r²SCAN+rVV10 run on Ag2MgGeTe4 in I-4 finished: atomic volume = 31.4 Å³/atom
r²SCAN run on tetragonal Mn2CoB2 in P4/mbm finished: bulk elastic modulus = 221 GPa
r²SCAN run on ScNbB3 in Cmcm, (101) surface finished: surface energy γ = 2.87 J/m^2
r²SCAN+rVV10 run on stannite Cu2CdSnSe4 in I-42m finished: A({001})/A_total from the Wulff construction = 24.8 %
HSE run on monoclinic Sr5PbNb36O96 in Pm finished: computed energy gap = 3.79 eV
r²SCAN+rVV10 run on NiVTe2 in Pmna finished: sliding barrier ΔE_slide = 4.48 meV Å⁻², sliding energy barrier (higher value if there are two interlayer gaps) = 4.48 meV Å⁻²
r²SCAN run on SrSm2FeSe5 in I4/mcm, (213) surface finished: surface energy γ = 0.54 J/m^2
r²SCAN+U run on rhombohedral Bi2MgMnO6 in R3 finished: ΔE_f = -1.87 eV/atom
r²SCAN, against HSE06's band edges run on orthorhombic TaNbO5 in Pnma, H_i finished: donor CTL below the CB minimum = 0.56 eV, depth of the deepest CTL from the closest band edge = 0.56 eV
r²SCAN+rVV10 run on orthorhombic Pd2SnBi in Pmmn finished: atomic volume = 21.0 Å³/atom
r²SCAN run on hexagonal YTh2 in P-6m2 finished: equilibrium crystal shape (ECS) elongation = 1, flatness of the Wulff polyhedron = 1, surface area fraction of the dominant form on the equilibrium crystal shape = 41 %, surface energy weighted by Wulff facet area fractions = 1.11 J/m^2, formation energy E_f of 5 nm NPs = 0.311 eV/atom, ECS sphericity = 0.94
r²SCAN run on cubic HgCr2S4 (mercury thiochromite) in Fd-3m finished: shear modulus of elasticity = 34 GPa, Young's modulus = 91 GPa